formula; symmetry; system; method; remark; result
MgAlGaO₄; Cm, #8; -; DFT-r2SCAN; -; "mean distance from Al to its 4 nearest neighbours 1.900 Å; mean distance from Ga to its 4 nearest neighbours 1.927 Å"
Ti2RuAl3; P63/mmc; neutral H interstitial, 36-atom cell, from the pure elements; DFT-r2SCAN; -; formation energy -0.1 eV
L12 Ni₃In; -; -; PBEsol+DMFT; -; "largest lasting moment of a d shell in the paramagnet 0.200 μB; largest instantaneous moment of a d shell 1.000 μB"
Ba₂UCoO₆; Fm3̄m, #225; tungsten substituting for uranium, 1 out of 4; DFT-PBEsol; doubtful; "density of states within about 0.4 eV of the Fermi level 0.448 states/eV per atom; spin polarisation near the Fermi level -66.42 %"
ZrNbGa; P4/nmm; neutral Nb vacancy, 24-atom cell; DFT-HSE06; -; density of states within about 0.4 eV of the Fermi level 0.625 states/eV per atom
Al2Se2S; P1; -; DFT-PBEsol; doubtful: it relaxed to a cell whose proportions differ from the given one's by over 8%; formation energy -0.9 eV per atom
hexagonal delafossite YCuO₂; -; (112̄0) surface, 8.8 Å thick film; r²SCAN+D3(BJ); -; ionization energy 3.8 eV
CoNi₂Sn₄; R3̄m, #166; aluminum substituting for nickel, Al doping level: 25%; DFT-r2SCAN; -; "lattice constant a 4.169 Å; lattice constant c 26.50 Å; mean distance from the doped site to its 8 nearest neighbours 2.843 Å; change in volume per atom 4.667 %"
Be₄Si₃GeP₂Sb₂As₄; P1, #1; -; DFT-r2SCAN; -; "density 4.168 g/cm³; mean distance to the nearest neighbour 2.263 Å; lattice constant a 6.603 Å; lattice constant b 6.634 Å; lattice constant c 7.673 Å; mean distance from Ge to its 4 nearest neighbours 2.473 Å"
Ba₂MgO₃; C2/c, #15; -; DFT-PBEsol; -; formation energy -2.6 eV per atom
CoSbO₄; C2/c, #15; -; TM; -; magnetic moment 0.3 μB per atom
Pb₄SnSe₂Te₃; Imm2, #44; (010) surface, 12.6 Å thick film; HSE12s; -; ionization energy 4.6 eV
Ti₄InC₂P; P6̄m2, #187; (112̄0) surface, 7.8 Å thick film; DFT-HSE06; -; work function 3.7 eV
Ba₄Au₃Zn; Pmm2, #25; neutral vacancy on the zinc sublattice, 32-atom simulation cell, with respect to the elemental phases; DFT-PBEsol; -; formation energy 0.4 eV
Ta₃Mo₂; I4/mmm, #139; lead substituting for molybdenum, 1 out of 10; DFT-PBEsol; -; density of states within about 0.4 eV of the Fermi level 0.707 states/eV per atom
La2Cu4AlSn3; C222; -; DFT-HSE06; -; density of states within about 0.4 eV of the Fermi level 0.321 states/eV per atom
TaGeSb; P4/nmm, #129; (100) surface, 9.3 Å thick film; DFT-HSE06; doubtful: it includes the strain energy of another functional's geometry; surface energy 1.7 J/m²
CaGeSeO₆; P312, #149; (112̄0) surface, 7.3 Å thick film; DFT (LDA); -; calculated smallest direct gap 2.089 eV
YGe₂TaO₈; I4̄m2, #119; neutral vacancy on the germanium sublattice (site 1 of 2), 36-atom supercell; GW (G0W0 from r²SCAN); -; calculated gap between filled and empty levels 2.337 eV
In₇P₂As₂Sb₃; I4̄m2, #119; neutral arsenic self-interstitial, 28-atom simulation cell, with respect to the elemental phases; r²SCAN+SOC; doubtful: it includes the strain energy of another functional's geometry; formation energy 2.3 eV
Ca2IrO4; Cmmm; -; AM05; -; density of states within about 0.4 eV of the Fermi level 0.423 states/eV per atom
ScZr₂Bi; Cmcm, #63; -; BEEF-vdW; -; density of states within about 0.2 eV of the Fermi level 0.970 states/eV per atom
RaF2; Fm-3m; (110) surface, 11.2 Å film; HSEsol; -; calculated band gap 6.8 eV
Zr₄CuNi; I422, #97; -; r²SCAN+rVV10; -; volume 18 Å³ per atom